DFT results

crystal & system & method & remark & lower limit of log10(uptake rate on TiN(100) / uptake rate on SiO2) at 150 °C & lower limit of log10(uptake rate on TiN(100) / uptake rate on SiO2) at 250 °C & lower limit of log10(uptake rate on TiN(100) / uptake rate on SiO2) at 350 °C & upper-bound log10 uptake-rate ratio TiN(100)/SiO2 at 150 °C & upper-bound log10 uptake-rate ratio TiN(100)/SiO2 at 250 °C & upper-bound log10 uptake-rate ratio TiN(100)/SiO2 at 350 °C \\
\hline
bare TiN(100) vs. a-SiO2, σ(OH) = 4.1 nm⁻² & initial uptake of bis(ethylbenzene)molybdenum after the inhibitor acetylacetone (enol) (100 Pa; a full layer wherever it stays), at 10 Pa precursor & transition-state theory on optB88-vdW//r2SCAN+rVV10 (no better than guessing on published processes) & r2SCAN+rVV10 missed its lab check on sticking probabilities; first steps on ideal surfaces, not a film's selectivity; one patch of a glass that a learned potential made; the limits are for a further step that takes 1 s or no time; the slab has a lower form; this approach missed its lab check on selectivity; uptake on SiO2 is rough; uptake on TiN(100) is rough & -46.8 & -37.0 & -31.0 & -43.7 & -32.7 & -25.2 \\